W2S3Se in P-3m1 | PBE+D3(BJ) | energy relative to the P3m1 order 1.145 meV/atom
Zn2SeTe in P1 | DFT-PBEsol | energy relative to the P3m1 order -5.030 meV/atom
ScAlN2 in Cm | DFT-HSE06 (remark: doubtful: it includes the strain energy of another functional's geometry) | energy relative to the P3m1 order -26.45 meV/atom